Calculated properties

[r2SCAN] single O atom inserted into amorphous Pd80Si20, in one cell, at the most stable site, with nearby atoms Si 1.66, Pd 2.29, Pd 2.38, Pd 2.39 Å away, without zero-point energy (remark: not checked against measurements; a learned potential made the glass): ΔE_sol per atom from triplet O2(g) at the lowest-energy site = -0.73 eV
[RPBE on rescaled r2SCAN geometries] single F atom inserted into amorphous Ta50C25N25, zero-point energy omitted, average of the model structures (remark: not checked against measurements; a site's energy may be too low, if the glass itself settled; a most stable site has a host atom moved to another place, and a lower one may have been missed; the glass itself settled at a site, which makes this unsure; a learned potential made the glass): dissolution energy per atom from gaseous F2 at the most stable site = -3.22 eV
[PBEsol on rescaled r2SCAN geometries] single Cl atom inserted into amorphous Ta4N, one simulation cell, preferred (lowest-energy) site, with Ta at 2.47, 2.54, 2.64, 2.64, 2.70 Å, ZPE neglected (remark: not checked against measurements; a most stable site has a host atom moved to another place, and a lower one may have been missed; a learned potential made the glass): dissolution energy per atom from gaseous Cl2 at the most stable site = -0.34 eV
[r2SCAN] single O atom inserted into amorphous Ni60Nb40, one cell, most favorable site, Nb–2.14/2.18/2.25/2.26/2.26/2.72 Å, ZPE neglected (remark: not checked against measurements; a most stable site has a host atom moved to another place, and a lower one may have been missed; a learned potential made the glass): ΔE_sol per atom from triplet O2(g) at the lowest-energy site = -3.79 eV
[r2SCAN] an extra C atom in amorphous W64B20N16, mean over cells, without zero-point energy (remark: not checked against measurements; a cell of the glass isn't fully settled; a site's energy may be too low, if the glass itself settled; a most stable site has a host atom moved to another place, and a lower one may have been missed; a learned potential made the glass): heat of solution per atom at the most favorable site, relative to diamond = -0.36 eV
[RPBE on rescaled r2SCAN geometries] an extra C atom in amorphous Ti35Al15N50, in one cell, at the most stable site, with nearby atoms Ti 1.95, Al 1.97, Ti 2.08, Ti 2.22, Ti 2.32, Ti 2.48 Å away, without zero-point energy (remark: not checked against measurements; the glass itself settled at a site, which makes this unsure; a learned potential made the glass): heat of solution per atom at the most favorable site, relative to diamond = -0.53 eV
[PBEsol on rescaled r2SCAN geometries] single S atom inserted into amorphous Ti35Si22N43, one cell, most stable site, distances to neighboring Ti atoms 2.42, 2.45, 2.49 and 2.59 Å, without ZPE correction (remark: not checked against measurements; a site's energy may be too low, if the glass itself settled; a most stable site has a host atom moved to another place, and a lower one may have been missed; a learned potential made the glass): ΔE_sol per atom from triplet S2(g) at the lowest-energy site = -1.76 eV
[PBEsol on rescaled r2SCAN geometries] single Ar atom inserted into amorphous WN, zero-point energy omitted, average of the model structures (remark: not checked against measurements; a most stable site has a host atom moved to another place, and a lower one may have been missed; a learned potential made the glass): solution energy at the most stable site per atom, from Ar gas = 3.53 eV
[PBEsol on rescaled r2SCAN geometries] single O atom inserted into amorphous TiB2, zero-point energy omitted, average of the model structures (remark: not checked against measurements; the glass itself settled at a site, which makes this unsure; a most stable site has a host atom moved to another place, and a lower one may have been missed; a learned potential made the glass): ΔE_sol per atom from triplet O2(g) at the lowest-energy site = -3.69 eV